| compound | space group | case | method | remark | result |
|---|---|---|---|---|---|
| wurtzite AlN (10-10) slab model (space group P63mc, 6 cation layers, no substrate) | - | clean slab | r2SCAN+rVV10 | not checked against measurements | polar displacement in the film's middle as a share of the bulk's (along the bulk's direction) 100 %; polar displacement of the cations relative to the anions in the film's middle (in-plane magnitude) 0.590 Å; polar displacement of the cations relative to the anions in the film's middle (out-of-plane magnitude) 0.000 Å |
| (100) surface of Si0.5Ge0.5 in the 2×1 reconstruction with one H at each end of every dimer | - | etch step (*Si)2Ge(OH)2 + H2O(g) → (*Si)Ge(OH)3 + *SiH (H2O breaking the Ge-Si back bond; once the site has reacted with 1 H2O), 1.22 nm² slab cell, reaction at the Ge with starting bonds of 1.79 and 1.80 Å to O and 2.40 and 2.41 Å to Si, of which the 2.41 Å one is cleaved | rev-vdW-DF2//r2SCAN+rVV10 | r2SCAN+rVV10 missed its lab check on barriers; one random arrangement of the alloy | activation barrier (from the adsorbed state) 1.63 eV; transition-state energy (relative to the separated reactants) 1.14 eV; reverse barrier 1.12 eV |
| hydroxyl-covered monoclinic HfO2(-111) with OH densities of 2.3 nm⁻² (terminal) and 2.3 nm⁻² (bridging) | - | Br atom (in Br2Hf; bonded to Hf, and to Hf of the surface; accepting an H bond from O) of the adsorbed product of the step O-H* + O-HfBr3* → (O)2HfBr2* + HBr (earlier: HfBr4 binds at O-H and loses Br as HBr), at a coverage of 0.76/nm² | HSE06 ΔSCF on r2SCAN+rVV10 geometries | its lab check passed, but had no case like this; the product may have lower forms | core-level Br 3d5/2 binding energy (from the vacuum level of the adsorbate-free surface, calibrated to one measured line) 73.78 eV |
| TiF4 adsorbed on the Si-terminated C54 TiSi2(111) surface | - | - | detailed balance with unit sticking on rev-vdW-DF2 | this method missed its lab check on binding energies | log10 of the desorption rate constant in s⁻¹ (200 °C) 13.1; log10 of the desorption rate constant in s⁻¹ (300 °C) 13.3; log10 of the desorption rate constant in s⁻¹ (400 °C) 13.4 |
| gas-phase OH⁺ formation via e⁻ + Ba(OH)2 → Ba(OH) + OH⁺ + 2e⁻ | - | - | ωB97M-V//ωB97X-D3(BJ) | not checked against measurements | thermochemical threshold energy at 0 K 17.56 eV |
| Ir(211) with adsorbed CH2CH | - | - | optB88-vdW//rev-vdW-DF2 | the same calculation in rev-vdW-DF2 missed its lab check | formation energy (against CH4(g) and H2(g)) 0.77 eV |
| gas-phase ion-pair formation e⁻ + NbMe → Nb⁺ + CH3⁻ + e⁻ | - | - | r2SCAN-D4//ωB97X-D3(BJ) | not checked against measurements; an atom's spin-orbit lowering may be too small | thermochemical threshold energy at 0 K 9.57 eV |
| polar orthorhombic (Pca21) ZrO2 with Ba on 9.38% of the cation sites and compensating vacancies on 4.69% of the O sites | - | stress-free, one quasi-random Zr29Ba3O61 cell | HSE06 | not checked against measurements; the polar phase is strongly distorted | computed band gap (counting any defect levels) 5.28 eV |
| zinc-blende InAs | - | rhenium on the indium site (Re_In) | r2SCAN+rVV10 with HSE06 band edges | spin-orbit coupling matters here, and is left out; less sure for a partly filled d or f shell; a charge may not be stable; this method missed its lab check | transition level above valence band (+2/+1) 0.13 eV; transition level below conduction band (+2/+1) 0.29 eV |
| Si DB with Si_2O backbonding near the interface of HfO2/SiO2/Si(001) | - | 0.5 Å into the Si from interface 4, the lower (001) face of Si against SiO2, total charge 0, reaction: Si-H + NH3 → Si-NH2 + H2 | HSE06 | one path at one site in one model; not checked against measurements | energy of the transition state relative to the neutral passivated site alone and NH3 in the gas 1.36 eV |
| diamond cubic Si | Fd-3m | Sb on Si's site next to a vacancy of Si, charge -2, spin 1/2, about D3d symmetry, nucleus: Si with 4 Si at 2.35 to 2.36 Å, 3.92 Å from the atom with the most spin, mean of 12 alike | r2SCAN on HSE06 geometries | probably depends on the cell's size; sensitive to the k-mesh | net spin on the atom (in its Voronoi cell) 0.005 electrons |
| bare Mo(110) | - | MoO2Cl2 adsorbed on a full inhibitor layer of hexafluoroacetylacetone (enol) (bound by Hhfac → C5HO2F6* + ½ H2; 2.6 per nm²), 1.54 nm² cell, gas at 10 Pa | transition-state theory on rev-vdW-DF2//r2SCAN+rVV10 | not checked against measurements; it binds more strongly between the inhibitors; with estimated vibrations | log10 of the equilibrium fractional coverage by the intact molecule, ignoring reactions (400 °C) -11.2 |